Calculated properties

r2SCAN predicts that (Y, W)-codoped t-Hf0.5Zr0.5O2 (P42/nmc) with dopants on 6.25% and 3.12% of cation sites, respectively (unstressed, disorder represented by a single Zr15Hf14Y2WO64 quasirandom cell) (remark: not checked against measurements) has a mean optical permittivity of 4.89. HSE06 gives polar orthorhombic (Pca21) ZrO2 with Mg on 6.25% of the cation sites and Mo on 6.25% of the cation sites (stress-free, one quasi-random Zr28Mg2Mo2O64 cell) (remark: not checked against measurements) a mean optical permittivity of 4.71.